Simulation summary

Formula  Symmetry  Theory  Remark  ΔH_mix relative to Na2YBiSe4 (P2/m) and Na2YBiTe4 (P2/m) [meV atom⁻¹]
BiYNa2TeSe3  Pm, no. 6  LDA  doubtful: it includes the strain energy of another functional's geometry  5.435